Simulation summary

crystal & symmetry & case & method & remark & result \\
\hline
Cs2GeCl6 & Fm-3m & Cl monovacancy (V_Cl) & HSE06 & - & (+/0) charge transition level above the VBM 2.73 eV; (+/0) charge transition level below the CBM 0.74 eV; (0/−) charge transition level above the VBM 3.15 eV; (0/−) charge transition level below the CBM 0.32 eV \\
K8At5Br3 & R-3m & Br monovacancy (V_Br) & r²SCAN+rVV10 with HSE06 band edges & further charges may be stable & (+/0) charge transition level above the VBM 2.96 eV; (+/0) charge transition level below the CBM 1.06 eV \\
Zr3O3N2 & Cm & O vacancy, site 2a at 0.9 0 0.55 & HSE06 & further charges may be stable & (2+/+) charge transition level above the VBM 2.31 eV; (2+/+) charge transition level below the CBM 1.57 eV; (+/0) charge transition level above the VBM 2.94 eV; (+/0) charge transition level below the CBM 0.93 eV \\
cation-ordered rock-salt NbLi3O4 & - & antisite Nb on the Li sublattice (Nb_Li) & HSE06 & - & (+/0) charge transition level above the VBM 4.30 eV; (+/0) charge transition level below the CBM 1.34 eV; (0/−) charge transition level above the VBM 4.45 eV; (0/−) charge transition level below the CBM 1.20 eV; (−/2−) charge transition level above the VBM 4.77 eV; (−/2−) charge transition level below the CBM 0.87 eV \\